| Formula | Space group | System | Theory | Result | experimental value |
|---|---|---|---|---|---|
| BiCa15Sr3Te17 | No. 8 | - | r2SCAN | lattice constant a 15.13 Å; lattice constant b 13.63 Å; lattice constant c 12.89 Å | - |
| Hf3S3Se2Te | No. 156 | Cl incorporated on the Te sublattice, 1 in 4 | r2SCAN+D3(BJ) | lattice constant a 3.701 Å; lattice constant c 18.45 Å; mean distance from the doped site to its 3 nearest neighbours 2.643 Å; change in volume per atom -1.173 % | - |
| L21 GaMnCo2 | - | As incorporated on the Mn sublattice, 12.5% As | PBEsol | lattice constant a 5.649 Å; mean distance from the doped site to its 8 nearest neighbours 2.397 Å; change in volume per atom 0.835 % | - |
| SrCuF4 | I4/mcm | - | r2SCAN | lattice constant a 5.659 Å; lattice constant c 10.59 Å | a = 5.643, c = 10.672 Å (KBrF4 type) |